Simulation summary

The initial uptake of HfCl4 after the inhibitor CF3COOH (100 Pa; a layer with a one-molecule gap in each cell wherever it stays) on pristine Cu(111) compared to a-SiO2 with a surface OH density of 4.1 per nm² (precursor at 10 Pa) was studied in transition-state theory on rev-vdW-DF2//r2SCAN+rVV10 (no better than guessing on published processes) (remark: this method missed its lab check on sticking probabilities; first steps on ideal surfaces, not a film's selectivity; one patch of a glass that a learned potential made; the slab has a lower form; this approach missed its lab check on selectivity; uptake on Cu(111) is rough), where its log10(R_Cu(111)/R_SiO2) for uptake at 150 °C equals -5.6.